Simulation summary

- SiH3SiH2 on CH3-covered, Si-terminated NbSi2(10-12) (CH3 coverage 7.8 nm⁻²), 1.53 nm² of surface per periodic cell: optB88-vdW//rev-vdW-DF2 (remark: the same calculation in rev-vdW-DF2 missed its lab check on clean surfaces; the surface itself rearranges; the layer rearranges into a higher form than its reference, and a lower one may exist; an adsorbed state may be short-lived; may include a further rebuilding of the surface; the clean surface was searched harder than the layer) change in adsorption energy from the clean surface (positive if weaker) 0.80 eV
- CHOH* on Ru(0001) bearing 1.9 pre-adsorbed 1,3-cyclohexadiene (chd) molecules per nm², 1.59 nm² cell, chd: 1,3-cyclohexadiene: RPBE//rev-vdW-DF2 (remark: the same calculation in rev-vdW-DF2 missed its lab check on clean surfaces; an adsorbed state may be short-lived; the clean surface's cell may differ in width) change in adsorption energy from the clean surface (positive if weaker) 0.16 eV
- SiH2Cl2 adsorbed on Ni-terminated δ-Ni2Si(100) (axes b < a < c) precovered with 5.7 Cl per nm², 1.05 nm² of surface per periodic cell: rev-vdW-DF2 (remark: this method missed its lab check on clean surfaces; the layer rearranges into a higher form than its reference, and a lower one may exist; it may split as it lands) change in adsorption energy from the clean surface (positive if weaker) 0.56 eV
- Ir(hfac)(CO)2 adsorbed on Ir(211) precovered with 7.7 NH per nm², 1.82 nm² cell, hfac: hexafluoroacetylacetonate: rev-vdW-DF2 (remark: this method missed its lab check on clean surfaces; an adsorbed state may be short-lived; it may split as it lands; it binds differently on the clean surface) change in adsorption energy from the clean surface (positive if weaker) 2.58 eV
- H2O on CH2CHCH2-precovered Rh(111) (3.0 CH2CHCH2/nm²), 1.01 nm² of surface per periodic cell: RPBE//rev-vdW-DF2 (remark: the same calculation in rev-vdW-DF2 missed its lab check on clean surfaces; it binds differently on the clean surface) change in adsorption energy from the clean surface (positive if weaker) 0.12 eV
- MoO2Br2 on B/Mo(321) at an B precoverage of 16.2 atoms/nm², 1.11 nm² of surface per periodic cell: optB88-vdW//rev-vdW-DF2 (remark: the same calculation in rev-vdW-DF2 missed its lab check on clean surfaces; it may split as it lands; an adsorbed state may be short-lived; the search may have missed a lower arrangement of the layer) change in adsorption energy from the clean surface (positive if weaker) 2.87 eV
- Al(C2H5)3 adsorbed on Al/Ir-terminated IrAl(110) precovered with 6.8 Cl per nm², 1.02 nm² cell: r2SCAN+rVV10//rev-vdW-DF2 (remark: the same calculation in rev-vdW-DF2 missed its lab check on clean surfaces; an adsorbed state may be short-lived; it may split as it lands; a bond is so stretched that an adsorbate may be little more than its pieces; it binds differently on the clean surface) change in adsorption energy from the clean surface (positive if weaker) 0.90 eV
- adsorbed SiH2Cl2 on Si-terminated TaSi2(10-12) carrying 6.5 pre-adsorbed I per nm², 1.53 nm² of surface per periodic cell: optB88-vdW//rev-vdW-DF2 (remark: the same calculation in rev-vdW-DF2 missed its lab check on clean surfaces; the surface itself rearranges; an adsorbed state may be short-lived; it may split as it lands; the search may have missed a lower arrangement of the layer; it binds differently on the clean surface) change in adsorption energy from the clean surface (positive if weaker) 0.32 eV
- adsorbed SiH3CH3 on the silicon-terminated (111) surface of C54-phase TiSi2 already bearing 17.6 titanium adatoms per square nanometer, 1.36 nm² of surface per periodic cell: RPBE//rev-vdW-DF2 (remark: the same calculation in rev-vdW-DF2 missed its lab check on clean surfaces; the program warned about an electronic state; an adsorbed state may be short-lived; it may split as it lands; it binds differently on the clean surface) change in adsorption energy from the clean surface (positive if weaker) -1.59 eV
- Si3H8 adsorbed on (100)-oriented, Co/Si-terminated CoSi after prior adsorption of 3.4 CH2CHCH2 per nm², 1.17 nm² of surface per periodic cell: r2SCAN+rVV10//rev-vdW-DF2 (remark: the same calculation in rev-vdW-DF2 missed its lab check on clean surfaces; the layer rearranges into a higher form than its reference, and a lower one may exist; it may split as it lands; an adsorbate has partly split; an adsorbed state may be short-lived; the slab's lower magnetic state isn't used) change in adsorption energy from the clean surface (positive if weaker) 1.95 eV
- SiH3SiHSiH3* on acac-precovered NiSi(111) (mixed Ni–Si termination, 1.9 acac ligands/nm²), 1.54 nm² cell, acac: acetylacetonate: r2SCAN+rVV10//rev-vdW-DF2 (remark: the same calculation in rev-vdW-DF2 missed its lab check on clean surfaces; the clean surface's cell may differ in width) change in adsorption energy from the clean surface (positive if weaker) 0.16 eV
- Al(CH3CH(CH2)CH3)3 adsorbed on Al-terminated θ-CuAl2(001) precovered with 1.1 iPr-amd per nm², 1.83 nm² cell, iPr-amd: N,N'-diisopropylacetamidinate: r2SCAN+rVV10//rev-vdW-DF2 (remark: the same calculation in rev-vdW-DF2 missed its lab check on clean surfaces; an adsorbed state may be short-lived; it binds differently on the clean surface) change in adsorption energy from the clean surface (positive if weaker) 0.51 eV
- H2O adsorbed on (110)-oriented, Al/Rh-terminated RhAl after prior adsorption of 6.9 Al(CH3) per nm², 1.01 nm² of surface per periodic cell: rev-vdW-DF2 (remark: this method missed its lab check on clean surfaces; it binds differently on the clean surface) change in adsorption energy from the clean surface (positive if weaker) 0.38 eV
- SiH3Cl adsorbed on Ru/Si-terminated CsCl-type RuSi(110) precovered with 6.2 CO per nm², 0.97 nm² of surface per periodic cell: optB88-vdW//rev-vdW-DF2 (remark: the same calculation in rev-vdW-DF2 missed its lab check on clean surfaces; it may split as it lands; an adsorbed state may be short-lived) change in adsorption energy from the clean surface (positive if weaker) 0.60 eV
- CH3 adsorbed on Si-terminated CoSi2(111) precovered with 1.3 iPr-amd per nm², 1.49 nm² cell, iPr-amd: N,N'-diisopropylacetamidinate: RPBE//rev-vdW-DF2 (remark: the same calculation in rev-vdW-DF2 missed its lab check on clean surfaces; the clean surface's cell may differ in width) change in adsorption energy from the clean surface (positive if weaker) 0.24 eV
- adsorbed SiHI2 on Si-terminated Mo3Si(110) carrying 5.9 pre-adsorbed I per nm², 1.35 nm² of surface per periodic cell: RPBE//rev-vdW-DF2 (remark: the same calculation in rev-vdW-DF2 missed its lab check on clean surfaces; the layer rearranges into a higher form than its reference, and a lower one may exist; an adsorbed state may be short-lived) change in adsorption energy from the clean surface (positive if weaker) 2.75 eV